First-principles data

Task: estimate the r2SCAN+rVV10 result for Tl6SnBr8 in R-3.
Answer: shear modulus 4 GPa and Young's modulus 12 GPa

Q: What does r2SCAN meta-GGA give for V3Ru4Si in R-3m?
A: The shear modulus is 122 GPa and the Young's modulus is 319 GPa.

Q: What does r2SCAN meta-GGA give for CdIn5O8 in F-43m?
A: The shear modulus is 45 GPa and the Young's modulus is 123 GPa.

Q: What does r2SCAN meta-GGA give for ZrCoGa in P-62m?
A: The shear modulus is 73 GPa and the Young's modulus is 187 GPa.

Task: estimate the r2SCAN meta-GGA result for Rb2In4O7 in P-31m.
Answer: shear modulus 42 GPa and Young's modulus 111 GPa

Task: estimate the r2SCAN+rVV10 result for Ca3YTe4 in R-3m.
Answer: shear modulus 30 GPa and Young's modulus 74 GPa

Task: estimate the r2SCAN meta-GGA result for Hf2Mo3Si4 in P41212.
Answer: shear modulus 106 GPa and Young's modulus 271 GPa

Task: estimate the r2SCAN+rVV10 result for anti-Ruddlesden–Popper Ba4As2O in I4/mmm.
Answer: shear modulus 25 GPa and Young's modulus 62 GPa